| Compound | System | Theory | Remark | Result |
|---|---|---|---|---|
| the gas-phase protolysis SiH(CH3)3 + CH3OH → Si(CH3)3(OCH3) + H2 | - | transition-state theory with Eckart tunneling on ωB97M-V//ωB97X-D3(BJ) | this method missed its lab check on rates | log10 of the bimolecular rate constant in cm³/(molecule·s) at 100 °C (high-pressure limit) -33.6; log10 of the bimolecular rate constant in cm³/(molecule·s) at 200 °C (high-pressure limit) -29.5; log10 of the bimolecular rate constant in cm³/(molecule·s) at 300 °C (high-pressure limit) -26.8; log10 of the bimolecular rate constant in cm³/(molecule·s) at 400 °C (high-pressure limit) -24.9 |
| silylation channel of the gas-phase SiH2Cl2 + SiHCl3 reaction leading to SiH2ClSiCl3 + HCl | - | transition-state theory with Eckart tunneling on ωB97M-V//ωB97X-D3(BJ) | not checked against measurements | log10 of the bimolecular rate constant in cm³/(molecule·s) at 100 °C (high-pressure limit) -51.3; log10 of the bimolecular rate constant in cm³/(molecule·s) at 200 °C (high-pressure limit) -43.6; log10 of the bimolecular rate constant in cm³/(molecule·s) at 300 °C (high-pressure limit) -38.4; log10 of the bimolecular rate constant in cm³/(molecule·s) at 400 °C (high-pressure limit) -34.8 |
| gas-phase reaction Si(CH3)2(N(CH3)2)2 + Si(OCH3)(OSiH3)3 → Si(CH3)2(OCH3)(N(CH3)2) + Si(OSiH3)3(N(CH3)2) | second reactant: a molecular model of a methoxy group; surface modeled: silica | transition-state theory with Eckart tunneling on PW6B95-D3(BJ)//ωB97X-D3(BJ) | not checked against measurements; part of the path wasn't followed, so the barrier may be higher | log10 of the bimolecular rate constant in cm³/(molecule·s) at 100 °C (high-pressure limit) -29.8; log10 of the bimolecular rate constant in cm³/(molecule·s) at 200 °C (high-pressure limit) -27.6; log10 of the bimolecular rate constant in cm³/(molecule·s) at 300 °C (high-pressure limit) -26.1; log10 of the bimolecular rate constant in cm³/(molecule·s) at 400 °C (high-pressure limit) -25.0 |
| formation of RhCl2 and SiH3Cl from RhCl3 and SiH3 via gas-phase abstraction | - | transition-state theory with Eckart tunneling on CCSD(T)//ωB97X-D3(BJ) | not checked against measurements; in ωB97M-V at 300 °C it's limited by collisions, so only an upper bound; a ground state's spin is unsure; a large T1 diagnostic; needs a change of spin, so may be far slower; overstated, as the saddle lies below the reactants; its basis overbinds saddles with such heavy atoms, so the barrier is probably too low | log10 k (100 °C, doublet channel, high-pressure limit, k in cm³ molecule⁻¹ s⁻¹) -9.4; log10 k (200 °C, doublet channel, high-pressure limit, k in cm³ molecule⁻¹ s⁻¹) -9.3; log10 k (300 °C, doublet channel, high-pressure limit, k in cm³ molecule⁻¹ s⁻¹) -9.3; log10 k (400 °C, doublet channel, high-pressure limit, k in cm³ molecule⁻¹ s⁻¹) -9.2 |
| gas-phase abstraction Ru(C2H5)Cp(CO)2 + NH2 → Ru(C2H4)Cp(CO)2 + NH3 | - | transition-state theory with Eckart tunneling on PBE0-D3(BJ)//ωB97X-D3(BJ) | not checked against measurements | log10 of the bimolecular rate constant in cm³/(molecule·s) at 100 °C (high-pressure limit) -14.0; log10 of the bimolecular rate constant in cm³/(molecule·s) at 200 °C (high-pressure limit) -13.9; log10 of the bimolecular rate constant in cm³/(molecule·s) at 300 °C (high-pressure limit) -13.8; log10 of the bimolecular rate constant in cm³/(molecule·s) at 400 °C (high-pressure limit) -13.7 |
| gas-phase reaction HfCp2Cl2 + Si(OH)(CH3)(OSiH3)2 → Hf(OSi(CH3)(OSiH3)2)Cp2Cl + HCl | second reactant: a molecular model of a silanol beside a methyl; surface modeled: a low-k organosilicate | transition-state theory with Eckart tunneling on r²SCAN-D4//ωB97X-D3(BJ) | not checked against measurements; overstated, as the saddle lies below the reactants | log10 of the bimolecular rate constant in cm³/(molecule·s) at 100 °C (high-pressure limit) -16.8; log10 of the bimolecular rate constant in cm³/(molecule·s) at 200 °C (high-pressure limit) -17.0; log10 of the bimolecular rate constant in cm³/(molecule·s) at 300 °C (high-pressure limit) -17.1; log10 of the bimolecular rate constant in cm³/(molecule·s) at 400 °C (high-pressure limit) -17.2 |